LDA run on beta-gallium monoselenide in P6₃/mmc, freestanding sheet, 3-layer slab finished: IP = 5.53 eV; vs lab value: GaSe (phase not stated): ionisation energy = 5.4 eV
MACE-MPA-0 (machine-learned potential) run on corundum-type diindium trioxide, (0001) face, 7.3 Å thick finished: surface energy per unit area = 1.07 J m⁻²
HSE06@PBE run on MgSr₂H₆, film, in (101̄0) orientation,, thickness: approx. 9 Å, indexing: ordered cell, substitution: I for outermost H finished: computed minimum direct band gap = 3.017 eV
GGA-PBEsol run on tungsten mononitride (WN) in P6₃/mmc, Mn substituting for W (site 1 of 2), 1 out of 16 finished: length of lattice vector a = 2.827 Å, unit-cell edge length c = 11.49 Å, average distance from the impurity site to the 6 nearest atoms = 2.165 Å, atomic volume change ΔΩ/Ω0 = -0.730 %
GGA-PBE run on In₂SbBi in P2₁/m, (010) face, 7.2 Å thick (remark: doubtful) finished: DOS within ~0.2 eV of EF = 0.503 states/eV per atom
r²SCAN run on AlInScN₃ in P3m1, neutral N vacancy defect (next to 3 In and 3 Sc), vs. pure elements, 24 atoms/cell (remark: doubtful: it includes the strain energy of another functional's geometry) finished: energy of formation = 3.31 eV
r²SCAN+rVV10 run on GeBiSbTe₄ in R3m finished: electron band mass = 0.16 mₑ
GGA-PBEsol run on ordered ZnS₀.₅Se₀.₅ in Cm, (010) face, 9.7 Å thick finished: surface energy per unit area = 0.41 J m⁻²
LAK run on Bi₂LaO₄Cl in P4/mmm, neutral interstitial Cl, supercell size: 32 atoms finished: largest atomic spin magnetic moment = 0.111 Bohr magnetons
MACE-MPA-0+D3(BJ) (machine-learned potential) run on diantimony trisulfide (Sb₂S₃) in C2/m, Mg substituting for Sb (3-fold site), 1 out of 12 finished: substitutional energy = -1.72 eV
PBE+D3(BJ) run on WSSe in Pm, freestanding sheet, 3-layer slab (remark: doubtful) finished: IP = 4.22 eV
GGA-PBE run on diamond-cubic germanium in Fd3̄m, (001) face, H-capped slab of thickness 7.1 Å finished: IP = 4.94 eV